First-principles data

monoclinic FeNbO4 [P2/c, No. 13], under biaxial strain of -2% in the (001) plane; LDA+U; calculated band gap: 1.52 eV [lab value: unstrained FeNbO4 (monoclinic, P2/c): optical gap = 2.04 eV (powder, diffuse reflectance)]
nickeline (NiAs) [P6_3/mmc, No. 194], under biaxial strain of +2.25% in the (0001) plane; DFT-LDA; density of states within about 0.2 eV of the Fermi level: 0.609 states/eV per atom; mean Fermi velocity: 5.230 10⁵ m/s; energy relative to the unstrained cell: 10.09 meV/atom; mean in-plane stress, positive in tension: 5.210 GPa
TaMoAuAl5 [Pmm2, No. 25]; HSE; volume: 15.5 Å³ per atom
MgHg2Be2Te5 [R3m, No. 160]; r²SCAN; hole mass (harmonic mean over directions): 0.272 m_e